Simulation summary

Task: estimate the r²SCAN result for Ti8Fe6IrRh (I4/mmm) (remark: doubtful).
Answer: ΔEf -0.42 eV per atom